First-principles data

* Ta grown pseudomorphically on Mo(110): r2SCAN+rVV10 (remark: this method missed its lab check on wetting) per-atom energy of deposited monolayer 1 relative to the unstrained bulk metal (negative if the film wets the substrate) -0.26 eV, ΔEf (ML 2) per atom vs. unstrained bulk metal -0.04 eV, ΔEf (ML 3) per atom vs. unstrained bulk metal 0.09 eV, change in surface energy on adding the first monolayer, relative to the bulk metal -0.60 J/m^2, Eb per atom at 1 ML vs. free atoms (positive = bound) 8.57 eV, E_buried − E_overlayer per film atom, for the first monolayer under the top substrate layer -0.02 eV